Calculated properties

Q: What does rSCAN give for Ba2GeS3 in C2/c (remark: doubtful)?
A: The refractive index at 193 nm is 1.853.

Q: What does LC-ωPBE give for BaGa2HfO6 in R-3?
A: The volume is 14.9 Å³ per atom.